{"compound": "substitutionally Ce-doped MgZnO2 (Pmc21), Ce_Zn on 3.12% of the Zn sites, 6.6×10²⁰ cm⁻³", "system": "long-range-ordered alloy, regularly spaced neutral dopants, constrained to the pristine r2SCAN cell, no SO coupling", "method": "r2SCAN", "remark": "not checked against measurements; its carriers are neither clearly free nor bound", "mean energy of the second-lowest minority-spin Ce f level in the conduction band (above the valence band edge) [eV]": 5.82, "bottom of the second-lowest minority-spin Ce f level in the conduction band (above the valence band edge) [eV]": 5.6, "top of the second-lowest minority-spin Ce f level in the conduction band (above the valence band edge) [eV]": 6.49, "filling of the second-lowest minority-spin Ce f level in the conduction band [%]": 0.0, "share on Ce of the second-lowest minority-spin Ce f level in the conduction band [%]": 50}